Simulation summary

| compound | symmetry | method | E_form [eV per atom] |
|---|---|---|---|
| Hf2FeRh2Sn2 | P-4m2 | DFT (LDA) | -0.6 |
| Hg3BeS4 | I-42m | r2SCAN+rVV10 | -0.4 |
| In2TeS5 | P-1 | HSE06+D3 | -0.4 |
| LaCuZrN2 | P3m1 | DFT-r2SCAN | -1.0 |
| TaRhCu | Pnma | DFT-r2SCAN | -0.4 |
| Co2MnO5(OH) | Cm | DFT-r2SCAN | -1.4 |
| ZrNbWN5 | Pbca | DFT-r2SCAN | -1.1 |
| PdTa2O6 | Immm | r2SCAN+rVV10 | -2.5 |